DFT results

We ran r2SCAN meta-GGA on the rhombohedral Li3Rh3Pd2In2(10-11) surface (space group #166) and found that its work function is 3.69 eV.
We ran r²SCAN+U+rVV10 on tetragonal CaNi9O10 (space group #123) and found that its magnetic moment is 0.00 μB per atom.
When trigonal Pt2Cu (space group #164) is calculated with r²SCAN+D4, the cell volume per atom is 14.1 A^3/atom.
We ran HSE06 with spin-orbit coupling on Li2Cu2SiTe3Se (space group Pmn21) and found that its calculated band-gap energy is 1.50 eV.